According to HSE06@PBE, a 2D sheet of BiSbTe₃ (biaxial in-plane strain ε = +3%) (remark: doubtful) has an electron affinity χ of 4.50 eV.
At the DFT (PBEsol) level, trigonal LaGa₂N₃ (P-3m1) shows a c44 of 56.46 GPa.
According to DFT (PBE), tetragonal TeMoO₆ (P4/mbm) (remark: doubtful: the gap is so narrow that the bands may be crossed or inverted) has a calculated band gap of 0.09 eV.
According to DFT (PBE), orthorhombic Hf₃SnO₈ (Pmm2) (uniaxial strain ε = -2% along [100]) has a strain energy per atom of 2.800 meV/atom and a uniaxial tensile stress (negative in compression) of -3.813 GPa.
At the WC level, rock-salt CaS (Fm-3m) (-0.75% biaxial strain in the (001) plane) shows a hole effective mass (harmonic mean over directions) of 0.483 m0.
According to PBE+U, KBa2V3O10 (P4/mmm) has a net magnetic moment μ of 0.00 Bohr magnetons per atom.
At the r2SCAN meta-GGA level, monoclinic ordered Ga₀.₂₅Al₀.₇₅N (Pm) shows a hole effective mass (harmonic mean over directions) of 0.742 m0.
At the DFT (PBEsol) level, tetragonal ScBa₂NbO₆ (P4/mmm) shows a heat of formation of -3.18 eV atom⁻¹.
According to RPBE, SnGeO4 (Cmmm) (+1.5% biaxial strain in the (001) plane) has a calculated direct band gap of 0.714 eV.
At the DFT (PBE) level, Ti4NbN5 (C2/m) shows a cell volume per atom of 9.8 Å^3/atom.
At the DFT (PBEsol) level, SrSc2NbO6 (R32) shows a unit cell dimension a of 5.630 Å, a unit cell dimension c of 13.68 Å, a density of 4.863 g cm⁻³, an average nearest-neighbor distance ⟨d_NN⟩ of 2.001 Å, a smallest first-neighbour distance of scandium of 1.987 Å and a longest center-to-vertex distance in the Sc coordination polyhedron of 2.224 Å.
At the MACE-MPA-0 (machine-learned potential) level, monoclinic Zn₃WN₄ (Pm) shows a ΔE relative to the Pmn21 configuration of 145.4 meV/atom.